First-principles data

According to rVV10, Hf3Te2 (#139) (+1.5% biaxial strain in (001), no Poisson relaxation) has a lowest optical phonon at the zone centre (negative if imaginary) of 54.91 cm⁻¹.

At the GGA-PBEsol level, KAu2PSe4 (#23) (6 GPa) (remark: without LO-TO splitting) shows a top optical phonon of 416 cm⁻¹.

At the HSE level, AuInTe2 (#1) shows a lowest optical phonon at the zone centre (negative if imaginary) of 26.18 cm⁻¹.

At the HSE12s level, Sc4Sb3Se (#221) shows a computed band gap of 0.00 eV.